DFT results

According to r²SCAN, tetragonal TaNiRhPt [I-4m2] has a per-atom electron population of the occupied Ta(5d) states of 3.8, a centroid of the occupied Ta 5d PDOS (EF = 0) of -3.29 eV, a per-atom electron population of the occupied Ni(3d) states of 8.8, a centroid of the occupied Ni 3d PDOS (EF = 0) of -1.60 eV, a per-atom electron population of the occupied Rh(4d) states of 8.3 and a centroid of the occupied Rh 4d PDOS (EF = 0) of -2.87 eV.